compound & symmetry & system & method & remark & surface energy σ [J/m^2] & observed \\
\hline
BiSb & #160 & (11$\bar{2}$0) face, 6.7 Å thick film & PET-MAD-S 1.6 (machine-learned potential) & - & 0.58 & - \\
WTiO4 & I-4m2 & (100) surface, 5.8 Å film & LDA & - & 1.81 & - \\
RuIr & R-3m & (11-20) surface, 4.0 Å film & LDA & doubtful: it includes the strain energy of another functional's geometry & 3.75 & - \\
NiH & Fm-3m & (001) surface, 5.6 Å film & PBE & - & 1.26 & - \\
MnCo & Pm-3m & (110) surface, 4.0 Å film & optB86b-vdW & doubtful: it includes the strain energy of another functional's geometry & 2.82 & - \\
WGeSi & I4mm & (100) surface, 6.5 Å film & LDA & doubtful: it includes the strain energy of another functional's geometry & 2.69 & - \\
Cd$_2$ZnS$_2$Se & #119 & (100) face, 8.1 Å thick film & MACE-MPA-0 (machine-learned potential) & - & 0.29 & - \\
ZrO2 & P42/nmc & (100) surface, 9.0 Å film & rigid-ion Morse (force field) & doubtful & 2.47 & ZrO2 (tetragonal, P42/nmc): mean surface energy = 0.9 J/m² (powder, nanostructure, surface enthalpy, nanocrystalline, area from XRD crystallite size, oxide melt solution calorimetry) \\
wurtzite AlP & P63mc & (11-20) surface, 9.7 Å film & r2SCAN+D3(BJ) & doubtful: it includes the strain energy of another functional's geometry & 1.09 & - \\
FeNiB$_2$ & #26 & (010) face, 3.9 Å thick film & MACE-MPA-0 (machine-learned potential) & - & 2.19 & - \\
WP & P-6m2 & (11-20) surface, 9.6 Å film & PBEsol & - & 2.65 & - \\
hexagonal close-packed Rh & - & (0001) face, 15.2 Å thick film & rSCAN & doubtful: it includes the strain energy of another functional's geometry & 2.12 & - \\
chalcopyrite CuGaTe$_2$ & #122 & (110) face, 8.5 Å thick film & MACE-MPA-0 (machine-learned potential) & - & 0.29 & - \\
alpha-cristobalite SiO2 & P41212 & (001) surface, 7.1 Å film & SevenNet-l3i5 (machine-learned potential) & - & 1.90 & SiO2 (phase not stated): mean surface energy = 0.307 J/m² (silica) \\
Ta$_6$Mo & #12 & (001) face, 14.5 Å thick film & EAM (force field) & - & 2.43 & - \\
TiMoAl$_6$ & #12 & (010) face, 3.8 Å thick film & PBE & - & 1.85 & - \\
Al2PAs & Cm & (010) surface, 9.9 Å film & PBE+D3 & doubtful: it includes the strain energy of another functional's geometry & 1.03 & - \\
wurtzite BeSe & - & (11$\bar{2}$0) face, 3.7 Å thick film & PET-MAD-S 1.6+D3(BJ) (machine-learned potential) & - & 0.56 & - \\
In$_2$GaAlAs$_4$ & #8 & (010) face, 6.3 Å thick film & PET-OMAD-S (machine-learned potential) & - & 0.62 & - \\
TiNb3C2N2 & P-6m2 & (11-20) surface, 4.6 Å film & PBE & - & 2.82 & - \\
CuPt-ordered In$_{0.5}$Ga$_{0.5}$As & - & (11$\bar{2}$0) face, 6.2 Å thick film & PET-OMat-S (machine-learned potential) & - & 0.49 & - \\
AgCu$_2$AuSn$_2$ & #107 & (100) face, 6.3 Å thick film & PBE+D3 & doubtful: it includes the strain energy of another functional's geometry & 1.15 & - \\
MnFeNi & #156 & (11$\bar{2}$0) face, 3.6 Å thick film & PBEsol & doubtful & 3.22 & - \\
Si$_3$CGe$_2$ & #119 & (100) face, 5.4 Å thick film & LDA & doubtful: it includes the strain energy of another functional's geometry & 1.32 & - \\